Computed values

O vacancy with added H near the Al2O3/In-terminated InP(001) interface, 0.1 Å into the amorphous Al2O3 from interface 1, the upper cation-terminated (001) face of InP against Al2O3
functional: HISS
remark: one site in one model; includes a wider rearrangement of the stack; a lower structure may be missing; the passivant doesn't stay bonded at the defect; a nearby site is lower; a lower state of another sort isn't counted; not checked against measurements
binding energy of H in the p-type limit (E_F at the InP VBM, free-atom reference, positive if bound): 5.02 eV

S on Si's site with added H near the interface of SiO2 on Si(001), 4.0 Å into the Si from interface 1
functional: r²SCAN
remark: one site in one model; not checked against measurements
H binding energy at fixed charge state q = +1 (free-atom reference, positive = bound): 2.90 eV
H binding energy at fixed charge state q = 0 (free-atom reference, positive = bound): 2.73 eV
dissociation energy to release a free H atom with the Fermi level at the VBM of Si (positive if bound): 2.90 eV
energy required to remove H as a free atom with E_F at the center of the Si bandgap: 2.90 eV
H detachment energy to a free atom (electron chemical potential at the Si conduction band bottom, positive if bound): 2.81 eV

O-site N complexed with added H near the boundary between amorphous Al2O3 and the (001) face of bixbyite In2O3, in bixbyite In2O3, 2.5 Å from interface 1
functional: HISS
remark: one site in one model; includes a wider rearrangement of the stack; the passivant doesn't stay bonded at the defect; not checked against measurements
H binding energy at fixed charge state q = +3 (free-atom reference, positive = bound): 2.30 eV

substitutional carbon (C_O) with additional hydrogen near the a-HfO2/a-InGaZnO4 heterointerface, 0.9 Å into the a-InGaZnO4 from interface 1
functional: r²SCAN
remark: one site in one model; includes a wider rearrangement of the stack; not checked against measurements
H binding energy at fixed charge state q = +2 (free-atom reference, positive = bound): 1.59 eV
H binding energy at fixed charge state q = +1 (free-atom reference, positive = bound): 3.73 eV
H binding energy at fixed charge state q = 0 (free-atom reference, positive = bound): 2.59 eV
H binding energy at fixed charge state q = -1 (free-atom reference, positive = bound): 4.25 eV

an O vacancy with added H near the interface of SiO2 on the polar faces of 4H-SiC, 0.7 Å into the amorphous SiO2 from interface 2, the C face, (000-1), of 4H-SiC against SiO2
functional: r²SCAN
remark: one site in one model; not checked against measurements
H binding energy at fixed charge state q = +1 (free-atom reference, positive = bound): 4.32 eV
H binding energy at fixed charge state q = 0 (free-atom reference, positive = bound): 2.45 eV
H binding energy at fixed charge state q = -1 (free-atom reference, positive = bound): 3.55 eV
energy gained on binding a free H atom with the Fermi level at the top of the 4H-SiC valence band: 3.39 eV
energy released on binding a free H atom with the Fermi level in the middle of the 4H-SiC band gap: 2.45 eV
energy gain on capture of a neutral H atom from vacuum (Fermi level at the 4H-SiC conduction-band minimum, positive if exothermic): 2.77 eV

V_O–H pair near the SiO2/GaN(1-100) heterointerface, 0.7 Å into the a-SiO2 from interface 1
functional: HSE
remark: one site in one model; the passivant doesn't stay bonded at the defect; its depth differs with its charge; not checked against measurements
H binding energy at fixed charge state q = +2 (free-atom reference, positive = bound): 3.17 eV

N vacancy near the Si3N4-on-Si(001) interface after H addition to the defect, 2.1 Å into the a-Si3N4 from interface 1
functional: r²SCAN
remark: one site in one model; a lower state of another sort isn't counted; not checked against measurements
H binding energy at fixed charge state q = +1 (free-atom reference, positive = bound): 2.23 eV

an N dangling bond (backed by two Si) with added H near the interface of SiO2 on Si3N4 (model 2), 1.6 Å into the amorphous Si3N4 from interface 2
functional: HSE
remark: one site in one model; a lower structure may be missing; not checked against measurements
H binding energy at fixed charge state q = 0 (free-atom reference, positive = bound): 4.92 eV
H binding energy with E_F at the valence band edge of a-Si3N4 (free-atom reference, positive = bound): 4.92 eV
binding energy with respect to atomic H (positive = exothermic binding) at E_F = E_V + E_g/2 of amorphous Si3N4: 3.80 eV
H binding energy with E_F at the conduction band edge of a-Si3N4 (free-atom reference, positive = bound): 1.58 eV